Simulation summary

When Sr2Ag3Ga5 [Ibam] is calculated with r²SCAN, the formation energy is -0.37 eV atom⁻¹.